HISS gives the C_Si–F complex near the interface between SiO2 and the polar faces of 4H-SiC (interface 1 (SiO2 on the silicon face, (0001), of 4H-SiC), 3.2 Å into the 4H-SiC) (remark: one site in one model; its depth differs with its charge; the same calculation in HSE06 missed its lab check) a Fermi level above the 4H-SiC VBM at which charge states +1 and 0 have equal formation energy of 2.00 eV and a Fermi level above the 4H-SiC VBM at which charge states 0 and -1 have equal formation energy of 3.16 eV. r2SCAN on HSE06 geometries predicts that Be on C's site next to a vacancy of C in C in Fd-3m (charge -1, spin 1/2, about Cs symmetry) has a total beryllium spin population of -0.02 electrons and a total carbon spin population of 1.02 electrons. r2SCAN gives Ti solute at the fcc Rh Σ3 (112)[1-10] STGB (substitutional at Rh site, 1.41 solute atoms/nm²) a minimum Ti-Rh distance of 2.63 Å, a net Bader charge of the Ti solute atom of 1.56 e and a GB expansion along the plane normal, referenced to the clean GB of 0.01 Å. r2SCAN+rVV10//rev-vdW-DF2 gives solid Al2(C11H23NO3)2(Me)2 (C11H23NO3 has SMILES COCCN(CC(C)(C)[O-])CC(C)(C)[O-]) (molecular crystal, space group P-1, 1 formula unit per primitive cell) (remark: the same calculation in rev-vdW-DF2 missed its lab check on differences between like compounds; melting and decomposition are ignored) a log10 vapour pressure (Pa) at 25 °C of -13.9, a log10 vapour pressure (Pa) at 200 °C of -1.2, a log10 vapour pressure (Pa) at 250 °C of 0.9, a log10 vapour pressure (Pa) at 300 °C of 2.6 and a sublimation temperature at 1 Torr vapor pressure of 559 K. rev-vdW-DF2 gives an ordered monolayer of the carboxylic acid C13H26O2 (R-COOH → RCOO* + ½ H2, R = dodecyl) on bare CoSi2(111), ending in a Si-Co-Si trilayer (2-molecule cell, 3.28 molecules/nm²) (remark: this kind of calculation missed its lab check; such tilts were far too large) an avg. tail tilt vs. surface normal of 54.5 deg. binary-encounter-Bethe (BEB) theory on Hartree-Fock orbitals with an ωB97M-V threshold predicts that gaseous NbI (name: niobium monoiodide) (remark: not checked against measurements) has a 8 eV total electron ionisation (EI) cross-section of 0.212 Å² and a 10 eV total electron ionisation (EI) cross-section of 1.06 Å². harmonic transition-state theory on RPBE//rev-vdW-DF2 gives F migration from adsorbed ZrF4 to adsorbed Al(CH3CH(CH2)CH3)2 to give Al(CH3CH(CH2)CH3)2F* + ZrF3* on Al-terminated D023-ZrAl3(110) (remark: the saddle has no imaginary mode on a rigid slab) a log10 of the forward reaction rate per site in s⁻¹ at unit coverages and 200 °C of 4.8, a log10 of the forward reaction rate per site in s⁻¹ at unit coverages and 300 °C of 6.3, a log10 of the forward reaction rate per site in s⁻¹ at unit coverages and 400 °C of 7.4 and a lg(k_rev/s⁻¹) at 300 °C, site-normalised, unit coverages of 9.2. r2SCAN ΔSCF gives an O atom (neighbours Zn at 1.88 Å (which has 4 O), Zn at 1.95 Å (4 O), Zn at 1.99 Å (4 O), Zn at 2.02 Å (4 O); 2.68 Å from the defect) at an O vacancy with one H 2.3 Å away (charge -1; as H on metal; the missing O was bonded to 2 Ga and 1 Zn; the metals nearest to the vacant site are Ga at 1.6 Å, Ga at 1.8 Å, Zn at 2.5 Å, Zn at 2.9 Å and Zn at 3.3 Å) in amorphous Ga-Zn-O with Ga:Zn = 1:5 (remark: not checked against measurements; a learned potential made the glass; metals trap two of the electrons, and in HSE06 such forms are almost never as stable as charge +1; without the cell's charged background, about 0.2 eV higher per unit of positive charge) an O 1s core-level binding energy shift relative to the O average in the defect-free film of -0.68 eV. r2SCAN gives an O atom (bonded to 2 Ga and 1 Zn; 2.86 Å from the defect) at interstitial H (charge -1; as H on metal; nearest metals Zn at 1.6 Å, Zn at 1.7 Å, Ga at 3.2 Å, Ga at 3.2 Å and Ga at 3.5 Å) in amorphous Ga-Zn oxide (Ga:Zn = 1:1) (remark: such values missed their lab check; a learned potential made the glass; usually not the lowest form at this charge; includes a lasting rearrangement of the glass) a ¹⁷O quadrupolar coupling constant C_Q of 5.77 MHz and an electric field gradient asymmetry parameter of 0.33. HISS gives Si_{i}-Au_{Si} in diamond cubic Si (total magnetic moment 0 μB for q = +1 and 1 μB for q = 0) (remark: it has rearranged away from the named sites; one charge is never the lowest (negative U); this method missed its lab check) a (+/0) CTL above the VBM of 1.26 eV and a (+/0) CTL below the CBM of 0.16 eV. r2SCAN+rVV10 predicts that a lone Sn ad-atom on Au(100) has a shortest interatomic distance to Au at the top of the lowest hopping barrier of 2.60 Å, a transition-state height above the clean surface's topmost atom, for the lowest-barrier hop of 2.01 Å, a Bader partial charge at the lowest-barrier hop's transition state of 0.72 e and an unsigned Hirshfeld spin moment of the adatom in the transition state for the easiest hop of 0.00 μ_B. LDA predicts that the 8-formula-unit BaTiO3 perovskite supercell with 1 In substituted for Ti and 1 F for O (most favorable arrangement found, cell and ions relaxed, space group P1, referred to pseudo-cubic axes a ≤ b ≤ c) (remark: the same calculation in r2SCAN+rVV10 missed its lab check; the cell is polar, so this may be a frozen ferroelectric's response) has a soft phonon frequency for polarization along a of 134 cm⁻¹, a frequency of the b-polarised soft phonon of 165 cm⁻¹, an ω_soft (E ∥ c) of 160 cm⁻¹, a fraction of the a-axis ionic permittivity due to the soft mode of 0.27, a relative contribution of the soft mode to the lattice dielectric constant along b of 0.13 and a soft-mode fraction of the ionic dielectric tensor component ε_ion,cc of 0.15. rev-vdW-DF2 predicts that SiCl3CH3(ads) → CH3(ads) + SiCl3(ads) on Co(0001) (remark: this method missed its lab check; the path may rise further; only an estimate, as no saddle converged; further bonds break past the saddle) has an activation energy from the adsorbed reactant of 1.02 eV and a transition-state level on the energy profile, with the gas-phase reactant as zero of 0.55 eV. HSE06 on r2SCAN geometries gives titanium interstitial in amorphous Al2O3 (total charge 0, sample mean over the set of cells) (remark: not checked against measurements; a learned potential made the glass; a lower path may be missing; charge or spin leaves the guest in some cells) an activation barrier for moving 10 Å from the ground-state site of 2.95 eV. r2SCAN+rVV10 gives the band of the Si-O stretch of OH bonded to Si (mixed with the motion of the slab's own bonds; one mode per cell) at the reacting site before the step O-HfCl3* + H2Se → O-HfCl2(SeH)* + HCl (earlier: HfCl4 binds at O-H and loses Cl as HCl) on α-cristobalite SiO2(101) with 4.9 single silanols per nm² (1.6 nm² cell) (remark: such values missed their lab check in r2SCAN+rVV10) a ν̃_harm of 967 cm⁻¹ and a harmonic vibrational frequency upon H-to-D isotopic substitution of 944 cm⁻¹. DD-PBE0 gives F on O's site in amorphous In-Ga oxide (In:Ga = 1:1) (at an O site originally bonded to Ga at 2.02 Å, In at 2.09 Å, In at 2.17 Å, In at 2.33 Å) (remark: a learned potential made the glass; not checked against measurements; one site in one model) a Fermi level, counted upwards from the conduction band minimum, at which the ion takes two electrons and parts into a neutral O vacancy and a distant ion (charge +1) of -0.22 eV. r2SCAN gives Li on Zn's site next to interstitial F in InGaZnO4 in P2/m (with its cations ordered, net spin 1 μB at charge -1 and 0 μB at charge -2) (remark: the pair isn't bound at some charges; such values missed their lab check) an effective mode energy in charge state -1, one-dimensional -1/-2 configuration coordinate of 18 meV, a reorganization energy in charge state -2, from the optimized geometry of charge state -1 of 1.07 eV, an electron–phonon coupling strength (Huang–Rhys factor) in charge state -2, from the geometry of charge state -1 of 36 and an effective mode energy in charge state -2, one-dimensional -1/-2 configuration coordinate of 25 meV. r2SCAN predicts that S migration by the interstitial mechanism in Ti in P63/mmc (remark: not checked against measurements) has a classical energy barrier to three-dimensional migration (no ZPE) of 1.54 eV and a zero-point-corrected energy barrier to three-dimensional migration of 1.52 eV. PBEsol on HSE06 geometries predicts that Hf on Y's site next to interstitial H in cubic Y2O3 in Ia-3 (charge -1, spin 1/2, on the Y site with 6 O at a mean 2.28 Å, about C1 symmetry, nucleus: Y with 6 O at 2.27 to 2.36 Å, 3.81 Å from the atom with the most spin) has a N↑ − N↓ in the atom's Voronoi cell of 0.127 electrons. DD-r2SCAN predicts that Hf_{Al} in theta-Al2O3 in C2/m, No. 12 (6-fold O-coordinated Al site, mean distance 1.93 Å, total magnetic moment 1 μB for q = 0 and 0 μB for q = -1) (remark: such values missed their lab check) has a reorganization energy in charge state 0, from the optimized geometry of charge state -1 of 1.82 eV, an electron–phonon coupling strength (Huang–Rhys factor) in charge state 0, from the geometry of charge state -1 of 49, an effective mode energy in charge state 0, one-dimensional 0/-1 configuration coordinate of 32 meV, a reorganization energy in charge state -1, from the optimized geometry of charge state 0 of 1.83 eV, an electron–phonon coupling strength (Huang–Rhys factor) in charge state -1, from the geometry of charge state 0 of 35 and an effective mode energy in charge state -1, one-dimensional 0/-1 configuration coordinate of 47 meV. PBEsol ΔSCF on r2SCAN geometries predicts that Al_{La}-Al_{La} in A-type La2O3 (charge 0, atom: O with 5 La at 2.44 to 2.86 Å, 3.6 Å from the defect) (remark: such values missed their lab check) has a ΔE_B(O 1s) relative to the same site in the perfect lattice of -0.22 eV and an O 1s binding energy minus its site-averaged value in the defect-free lattice of -0.48 eV. ωB97M-V/SMD//B3LYP-D4 gives the reaction of F⁻ and NH4⁺ with GeH(GeH3)(OH)-GeH3 in water breaking the Ge-Ge bond (cluster model of Ge) (microsolvated by 3 additional H2O, c(preassociated etchant) = 1 mol/L, direct path without an adduct) (remark: this method missed its lab check) an electronic energy of the entrance-channel complex relative to the separated-reactant asymptote of -45.2 kJ/mol, an electronic energy of the first transition state relative to the separated reactants (Ge-F forms and Ge-Ge breaks) of 49.4 kJ/mol, an electronic energy of the first intermediate relative to the separated reactants (with the bond broken and a new group on the center) of 46.6 kJ/mol, an E_el(INT2, bond cleaved, new group on the center) − E_el(separated reactants) of 52.3 kJ/mol, a relative electronic energy of TS3 (H transfer, separated reactants set to zero) of 78.0 kJ/mol and a relative electronic energy of the product complex (separated reactants set to zero) of -12.8 kJ/mol. HISS gives substitutional F on the O site in amorphous Ga-Zn-O (Ga:Zn = 1:2) (at an O site with original bond lengths of 1.86 and 1.87 Å (Ga–O) and 2.00 Å (Zn–O)) (remark: a learned potential made the glass; not checked against measurements; one site in one model) a Fermi level, counted upwards from the conduction band minimum, at which the ion takes two electrons and parts into a neutral O vacancy and a distant ion (charge +1) of -0.17 eV. DD-r2SCAN gives Ti_{Ga}-Ca_{Ga} in β-Ga2O3 (most stable geometry for each charge state) (remark: the supercell may bias an open shell's anisotropy; not checked against measurements) a lowest eigenvalue of the elastic dipole tensor in charge state +1, with the Fermi level at the VBM (positive for lattice expansion) of 14.4 eV, a middle of the three eigenvalues of the elastic dipole P, charge state q = +1, Fermi level pinned at the VBM, P > 0 for expansion of 18.3 eV and a maximum principal elastic dipole, charge +1, E_F − E_VBM = 0 (positive for expansion) of 20.8 eV. r2SCAN gives H_{i} in tungstenite (WS2) in P6_3/mmc, No. 194 (total magnetic moment 1 μB for q = 0 and 0 μB for q = -1) (remark: such values missed their lab check) a reorganization energy in charge state 0, from the optimized geometry of charge state -1 of 0.09 eV, an electron–phonon coupling strength (Huang–Rhys factor) in charge state 0, from the geometry of charge state -1 of 4.0, an effective mode energy in charge state 0, one-dimensional 0/-1 configuration coordinate of 23 meV, a reorganization energy in charge state -1, from the optimized geometry of charge state 0 of 0.10 eV, an electron–phonon coupling strength (Huang–Rhys factor) in charge state -1, from the geometry of charge state 0 of 4.0 and an effective mode energy in charge state -1, one-dimensional 0/-1 configuration coordinate of 25 meV. ωB97X-D3(BJ) predicts that Hf(CH3O)2(NH2)2 + NH3 → Hf(CH3O)(NH2)3 + CH3OH (gas-phase protonolysis) has a d(Hf-O) for the reacting bond of reactant 1 of 1.93 Å, a BO_Mayer(Hf–O) of the reacting bond in reactant 1 of 1.02, a Hirshfeld atomic charge on hafnium in reactant 1 of 0.82 e, a H–N interatomic distance for the bond undergoing reaction in the second reactant of 1.01 Å and a MBO of the reacting H–N bond in reactant 2 of 1.00. RPBE ΔSCF on r2SCAN+rVV10 geometries predicts that a Hf atom (bonded to 3 N and C, and to 2 Ir of the surface) of intact adsorbed HfCp(NMe2)3 on clean Ir(111) (at a coverage of 0.98/nm²) (remark: its lab check passed, but had no case like this; partly dissociated, with a bond stretched by over 18%; its calibration, in a metal, may not carry over; less sure for a transition metal in a compound) has a Hf 4f7/2 binding energy (referenced to the Fermi level, calibrated to one measured line) of 15.09 eV. rev-vdW-DF2 on r2SCAN+rVV10 geometries predicts that the reaction Ta-O + CH3OH → Ta-OCH3 + H-O of one molecule with one Ta-O bond in amorphous Ta2O5 (at one 1.84 Å bond picked as typical, with the attacked Ta bonded to 6 O, and the leaving O to 2 Ta at an angle of 145° to the bond) (remark: the same calculation in r2SCAN+rVV10 missed its lab check on reaction energies; a learned potential made the glass; other bonds change too; the search is unsure in glasses with a metal; the attacked bond doesn't fully break; includes a lasting rearrangement of the glass) has a Δ_rE relative to the infinitely separated molecule and glass, negative if exoergic of 1.05 eV. rev-vdW-DF2 predicts that SiH2I2* → SiH2I* + I* on Co/Si-terminated CoSi(100) with 1.9 EtCp/nm² preadsorbed (periodic surface cell of 1.56 square nanometres) (remark: the barrier may be too low, as DFT didn't follow the whole path) has a transition-state I–Si bond length for the bond being broken of 3.86 Å, an absolute value of the transition-state imaginary frequency, frozen slab of 28 cm⁻¹, a transition-state net Bader charge of the adsorbate of -0.44 e and a zero-point energy contribution to the forward activation barrier of -0.02 eV. HSE06-D3//r2SCAN+rVV10 gives C2H6 adsorbed on the clean In0.5Ga0.5As(110) surface (molecular adsorbate, areal density 0.69 nm⁻²) (remark: the same calculation in r2SCAN+rVV10 missed its lab check; the alloy is an ordered stand-in) a binding energy to the surface (negative if bound) of -0.36 eV. r2SCAN+rVV10 + harmonic transition-state theory on rescaled r2SCAN geometries and vibrations gives interstitial sulfur (S_{i}) diffusion in Ta in P4_2/mnm, No. 136 (along the [001] axis of maximum diffusivity) (remark: not checked against measurements) a common logarithm of the diffusion constant in m² s⁻¹ at 100 °C of -20.7, a common logarithm of the diffusion constant in m² s⁻¹ at 400 °C of -14.3, a common logarithm of the diffusion constant in m² s⁻¹ at 800 °C of -11.4, a diffusion E_a (local Arrhenius slope, 400 °C) of 1.06 eV and a log10 of the diffusion pre-exponential factor D_0 (m²/s) at 400 °C of -6.4. DD-PBE0 on HSE06 geometries predicts that F_{i}-Be_{Si} in 4H-SiC (4H polytype, charge 0, spin 1/2, on the hexagonal site of Si, about Cs symmetry, nucleus: Si with 4 C at 1.88 to 1.89 Å, 4.54 Å from the atom with the most spin) (remark: the isotropic part lacks core polarization) has a ²⁹Si Fermi contact term of -8.18 MHz and a ²⁹Si anisotropic hyperfine parameter b (with A∥ = a + 2b) of -1.74 MHz.